{"formula": "Mg3N6Ti2Zr", "sg": "C2/m", "xc": "DFT-r2SCAN", "remark": "has imaginary modes", "minimum phonon frequency (negative if imaginary) [cm-1]": -42, "maximum phonon frequency [cm-1]": 721}
{"formula": "Ca2LaSbO6", "sg": "P21/c", "xc": "DFT-r2SCAN", "remark": "has imaginary modes", "minimum phonon frequency (negative if imaginary) [cm-1]": -66, "maximum phonon frequency [cm-1]": 704, "maximum ωLO(Γ) [cm-1]": 702}
{"formula": "HfS4Te", "sg": "C2/m", "xc": "r²SCAN+rVV10", "remark": "has imaginary modes", "minimum phonon frequency (negative if imaginary) [cm-1]": -33, "maximum phonon frequency [cm-1]": 327}
{"formula": "Sr2WO5", "sg": "C2/c", "xc": "DFT-r2SCAN", "remark": "has imaginary modes", "minimum phonon frequency (negative if imaginary) [cm-1]": -182, "maximum phonon frequency [cm-1]": 881}
{"formula": "BLi3N2", "sg": "P42/mnm", "xc": "DFT-r2SCAN", "remark": "has imaginary modes", "minimum phonon frequency (negative if imaginary) [cm-1]": -93, "maximum phonon frequency [cm-1]": 1797, "maximum ωLO(Γ) [cm-1]": 1797}
{"formula": "CoF5Zn", "sg": "C2/c", "xc": "r²SCAN+U", "remark": "has imaginary modes", "minimum phonon frequency (negative if imaginary) [cm-1]": -45, "maximum phonon frequency [cm-1]": 679, "maximum ωLO(Γ) [cm-1]": 679}
{"formula": "B2BaO6Sc", "sg": "R-3", "xc": "DFT-r2SCAN", "remark": "has imaginary modes", "minimum phonon frequency (negative if imaginary) [cm-1]": -17}
{"formula": "O5VY2", "sg": "P212121", "xc": "r²SCAN+U", "remark": "has imaginary modes", "minimum phonon frequency (negative if imaginary) [cm-1]": -53, "maximum phonon frequency [cm-1]": 794, "maximum ωLO(Γ) [cm-1]": 786}
{"formula": "AgAuBaTe2", "sg": "Cmme", "xc": "r²SCAN+rVV10", "remark": "has imaginary modes", "minimum phonon frequency (negative if imaginary) [cm-1]": -49, "maximum phonon frequency [cm-1]": 199, "maximum ωLO(Γ) [cm-1]": 198}
{"formula": "CuInS3Zr", "sg": "Cmcm", "xc": "DFT-r2SCAN", "remark": "has imaginary modes", "minimum phonon frequency (negative if imaginary) [cm-1]": -18, "maximum phonon frequency [cm-1]": 339}
{"formula": "Mg2MnTaN4", "sg": "P2/m", "xc": "DFT-r2SCAN", "remark": "has imaginary modes", "minimum phonon frequency (negative if imaginary) [cm-1]": -75, "maximum phonon frequency [cm-1]": 734}
{"formula": "S5V3", "sg": "P-1", "xc": "DFT-r2SCAN", "remark": "has imaginary modes", "minimum phonon frequency (negative if imaginary) [cm-1]": -144, "maximum phonon frequency [cm-1]": 407}
{"formula": "Cr2O8PbRb2", "sg": "R-3m", "xc": "DFT-r2SCAN", "remark": "has imaginary modes", "minimum phonon frequency (negative if imaginary) [cm-1]": -56, "maximum phonon frequency [cm-1]": 1002, "maximum ωLO(Γ) [cm-1]": 1002}
{"formula": "FeO6SbSr2", "sg": "I4/m", "xc": "r²SCAN+U", "remark": "has imaginary modes", "minimum phonon frequency (negative if imaginary) [cm-1]": -17, "maximum phonon frequency [cm-1]": 767}
{"formula": "YZn3P3", "sg": "P63/mmc", "xc": "DFT-r2SCAN", "remark": "has imaginary modes", "minimum phonon frequency (negative if imaginary) [cm-1]": -14, "maximum phonon frequency [cm-1]": 387, "maximum ωLO(Γ) [cm-1]": 372}
{"formula": "BaZnTeO5", "sg": "C2/c", "xc": "DFT-r2SCAN", "remark": "has imaginary modes", "minimum phonon frequency (negative if imaginary) [cm-1]": -33, "maximum phonon frequency [cm-1]": 781}
{"formula": "InMnSe3Zr", "sg": "Cmcm", "xc": "DFT-r2SCAN", "remark": "has imaginary modes", "minimum phonon frequency (negative if imaginary) [cm-1]": -12, "maximum phonon frequency [cm-1]": 260}
{"formula": "Gd2Na2O10Ti3", "sg": "I4/mmm", "xc": "DFT-r2SCAN", "remark": "has imaginary modes", "minimum phonon frequency (negative if imaginary) [cm-1]": -271, "maximum phonon frequency [cm-1]": 929, "maximum ωLO(Γ) [cm-1]": 903}
{"formula": "NbO4Sn", "sg": "Cm", "xc": "DFT-r2SCAN", "remark": "has imaginary modes", "minimum phonon frequency (negative if imaginary) [cm-1]": -40, "maximum phonon frequency [cm-1]": 890, "maximum ωLO(Γ) [cm-1]": 863}
{"formula": "BaTeF6", "sg": "C2/m", "xc": "DFT-r2SCAN", "remark": "has imaginary modes", "minimum phonon frequency (negative if imaginary) [cm-1]": -104, "maximum phonon frequency [cm-1]": 550}
{"formula": "BaO2", "sg": "P21/c", "xc": "DFT-r2SCAN", "remark": "has imaginary modes", "minimum phonon frequency (negative if imaginary) [cm-1]": -38, "maximum phonon frequency [cm-1]": 889}
{"formula": "Ca2Nb3O10Rb", "sg": "P4/mmm", "xc": "DFT-r2SCAN", "remark": "has imaginary modes", "minimum phonon frequency (negative if imaginary) [cm-1]": -227, "maximum phonon frequency [cm-1]": 978}
{"formula": "H5InO7P2", "sg": "P63mc", "xc": "r²SCAN+rVV10", "remark": "has imaginary modes", "minimum phonon frequency (negative if imaginary) [cm-1]": -520, "maximum phonon frequency [cm-1]": 3399, "maximum ωLO(Γ) [cm-1]": 3387}
{"formula": "AgCrO3F", "sg": "C2/m", "xc": "r²SCAN+rVV10", "remark": "has imaginary modes", "minimum phonon frequency (negative if imaginary) [cm-1]": -48, "maximum phonon frequency [cm-1]": 1016, "maximum ωLO(Γ) [cm-1]": 1013}
{"formula": "F7NbSn", "sg": "P21/m", "xc": "r²SCAN+rVV10", "remark": "has imaginary modes", "minimum phonon frequency (negative if imaginary) [cm-1]": -44, "maximum phonon frequency [cm-1]": 712, "maximum ωLO(Γ) [cm-1]": 712}
{"formula": "BiIn2S4", "sg": "Imma", "xc": "r²SCAN+rVV10", "remark": "has imaginary modes", "minimum phonon frequency (negative if imaginary) [cm-1]": -24, "maximum phonon frequency [cm-1]": 297}
{"formula": "K2O9Si3Zr", "sg": "P63/m", "xc": "DFT-r2SCAN", "remark": "has imaginary modes", "minimum phonon frequency (negative if imaginary) [cm-1]": -26, "maximum phonon frequency [cm-1]": 1156}
{"formula": "F6PdTa", "sg": "I4/mmm", "xc": "DFT-r2SCAN", "remark": "has imaginary modes", "minimum phonon frequency (negative if imaginary) [cm-1]": -39, "maximum phonon frequency [cm-1]": 696}
{"formula": "LaIrO4", "sg": "P21/c", "xc": "DFT-r2SCAN", "remark": "has imaginary modes", "minimum phonon frequency (negative if imaginary) [cm-1]": -23}
{"formula": "AgZrVO5", "sg": "C2/c", "xc": "DFT-r2SCAN", "remark": "has imaginary modes", "minimum phonon frequency (negative if imaginary) [cm-1]": -51, "maximum phonon frequency [cm-1]": 946, "maximum ωLO(Γ) [cm-1]": 918}
{"formula": "MoO8V2", "sg": "Cm", "xc": "r²SCAN+rVV10", "remark": "has imaginary modes", "minimum phonon frequency (negative if imaginary) [cm-1]": -120, "maximum phonon frequency [cm-1]": 1092, "maximum ωLO(Γ) [cm-1]": 1083}
{"formula": "CaMn2O4", "sg": "Cmcm", "xc": "r²SCAN+U", "remark": "has imaginary modes", "minimum phonon frequency (negative if imaginary) [cm-1]": -352}